First-principles data

* am-In<sub>2</sub>O<sub>3</sub>, In atom (bonded to 6 O; 3.26 Å from the defect) at interstitial H (charge -1; as H on metal; nearest metals In at 1.9 Å, In at 2.0 Å, In at 2.8 Å, In at 2.8 Å and In at 3.3 Å): r²SCAN (remark: not checked against measurements; a learned potential made the glass; usually not the lowest form at this charge; without the cell's charged background, about 0.2 eV higher per unit of positive charge; with the core hole its sign may differ) initial-state In 1s binding-energy shift (relative to its element's mean in the defect-free film) 0.24 eV, initial-state In 1s binding-energy shift (relative to the same atom without the defect) 0.02 eV
* β-Si<sub>3</sub>N<sub>4</sub>(0001) surface with 6.0 NH<sub>2</sub>/nm² and 6.0 NH/nm², reaction N-InMe2* + NH3 → N-InMe(NH2)* + CH4 (co-reactant's ligand exchange; following N-H* + InMe3 → N-InMe2* + CH4; the grafted In is bonded to one N and two NH2 of the surface), cell cross-section 1.50 nm² parallel to the surface: HSE06-D3(BJ)//r²SCAN+rVV10 (remark: not checked against measurements) adsorption energy before reaction (negative if bound) -0.40 eV, reaction energy (from the separated reactants to the separated products) -0.49 eV, reaction energy (from the separated reactants to the separated products, at the best site found) -0.63 eV, reaction energy (from the separated reactants to the adsorbed products, before desorption) -0.69 eV, desorption energy of the gaseous product 0.20 eV
* zinc-blende ZnSe (F-43m), Si interstitial defect, dopant-favourable growth limit, μ_Si − μ_Si(elemental) = 0 eV: r²SCAN with HSE06 band edges (remark: a lower state may be missing; the defect may not keep this charge in a larger cell; not checked against measurements) formation energy with Fermi level at valence band top (charge -2) 9.27 eV
* gaseous n-C3F7, name: heptafluoropropyl radical: PBE0-D3(BJ)//ωB97X-D3(BJ) (remark: this method's mean absolute error is over its lab check's limit) adiabatic electron affinity 1.72 eV